Simulation summary

Q: What does Boltzmann equation in r2SCAN+U give for ZnFeO2 in P4_2/mmc, no. 131 (temperature: 300) (remark: without scattering by spins)?
A: The r2SCAN+U BTE lattice thermal conductivity κ_lat at 300 K, averaged over x, y and z is 22.29 W/(m K), the smallest principal value of the lattice thermal conductivity tensor at 300 K from the Boltzmann transport equation with r²SCAN+U is 13.04 W/(m K) and the κ_L,max/κ_L,min at 300 K from the r²SCAN+U phonon BTE is 2.06.

Task: estimate the Boltzmann equation in r2SCAN+U result for PbCu2O2 in C2/c (temperature: 300).
Answer: r2SCAN+U BTE lattice thermal conductivity κ_lat at 300 K, averaged over x, y and z 2.84 W/(m K), smallest principal value of the lattice thermal conductivity tensor at 300 K from the Boltzmann transport equation with r²SCAN+U 2.48 W/(m K), κ_L,max/κ_L,min at 300 K from the r²SCAN+U phonon BTE 1.40, mean relative phonon linewidth at 300 K (BTE, r2SCAN+U) 2.19 % and proportion of κ_lat due to intermode phonon tunnelling at 300 K (Boltzmann transport, r²SCAN+U) 5.69 %

Q: What does Boltzmann equation in r2SCAN+U give for Mg3MnO4 in Pm-3m, no. 221 (temperature: 300, grain: 20) (remark: without scattering by spins)?
A: The r2SCAN+U BTE lattice thermal conductivity κ_lat at 300 K, averaged over x, y and z is 23.94 W/(m K), the smallest principal value of the lattice thermal conductivity tensor at 300 K from the Boltzmann transport equation with r²SCAN+U is 23.94 W/(m K), the κ_L,max/κ_L,min at 300 K from the r²SCAN+U phonon BTE is 1.00 and the average κ_lat (r2SCAN+U, 300 K, grain size 20 nm) is 7.5 W/(m K).